Q: What does HSE06 hybrid DFT give for Rb$_2$NbO$_3$F (No. 107)?
A: The calculated band gap is 3.01 eV.

Q: What does HSE06 hybrid DFT give for GaIn2N3 (Imm2) (remark: doubtful: a label or description may not fit the structure that was computed)?
A: The length of lattice vector a is 5.910 Å and the c-axis lattice parameter is 3.397 Å.

Task: estimate the MACE-MPA-0 (machine-learned potential) result for a neutral tungsten-site vacancy in W$_3$Ni$_2$N (No. 213) (24-atom cell, μ$_i$ = μ$_i$(pure element)).
Answer: E$_{form}$ 1.53 eV

Q: What does PET-OMAD-S (machine-learned potential) give for a neutral carbon interstitial in MgLaPt (No. 157) (27-atom cell, μ$_i$ = μ$_i$(pure element))?
A: The E$_{form}$ is 1.26 eV.

Q: What does DFT (PBEsol) give for Ag$_3$InTiSe$_4$ (No. 215)?
A: The ⟨ε$_∞$⟩ is 8.380, the polarization-averaged long-wavelength refractive index is 2.895 and the double refraction (n$_e$ − n$_o$) is 0.000.

Task: estimate the r2SCAN meta-GGA result for a neutral Pt vacancy (site 3 of 4) in Hf2Pt9Pd (P4/mmm) (24-atom cell) (remark: doubtful).
Answer: near-Fermi-level density of states (DOS, window half-width ≈ 0.4 eV) 0.760 states/eV per atom

Q: What does DFT (PBEsol) give for the (001) surface of anticotunnite lithium oxide (8.7 Å thick layer)?
A: The ionization potential is 3.75 eV.

Task: estimate the HSE06 hybrid DFT result for bismuth at the tellurium position (site 2 of 7) in W$_4$STe$_7$ (No. 8) (site fraction 1/14) (remark: doubtful: it includes the strain energy of another functional's geometry).
Answer: energy of substitution 1.73 eV